Simulation summary

- bare W(110) versus amorphous Si3N4 with 4.3 NH2 and 4.3 NH per nm², initial uptake of (cyclopentadienyl)trimethoxohafnium with no inhibitor, precursor at 10 Pa: transition-state theory on rev-vdW-DF2//r²SCAN+rVV10 (no better than guessing on published processes) (remark: this method missed its lab check on sticking probabilities; first steps on ideal surfaces, not a film's selectivity; one patch of a glass that a learned potential made; the slab has a lower form; this approach missed its lab check on selectivity; uptake on W(110) may be too high) decadic logarithm of the uptake rate ratio r(W(110))/r(Si3N4) at 150 °C 5.4, decadic logarithm of the uptake rate ratio r(W(110))/r(Si3N4) at 250 °C 6.0, decadic logarithm of the uptake rate ratio r(W(110))/r(Si3N4) at 350 °C 6.5